Computed values

| Compound | Space group | Case | Theory | Result | observed |
|---|---|---|---|---|---|
| wurtzite AlN | #186 | - | GW (G0W0@PBE) | calculated lowest direct band-gap energy E$_{dir}$ 5.784 eV | band gap 6.28 eV (wurtzite, 300 K) |
| HfZrWC | #187 | -2% uniaxial strain along [0001] | DFT-r2SCAN | strain averaged over the two transverse directions 0.497 % | - |